PBE predicts that MgZnGe2O6 (C2/c) has an average distance from Mg to its 6 nearest neighbors of 2.118 angstrom and an average distance from Zn to its 6 nearest neighbors of 2.200 angstrom.